{"formula": "gaseous MoF5(NiPr2)", "case": "name: (diisopropylamido)pentafluoromolybdenum", "xc": "ωB97M-V without VV10//ωB97X-D3(BJ)", "remark": "not checked against measurements", "mean static electronic polarizability ⟨α⟩ [Å3]": 19.9}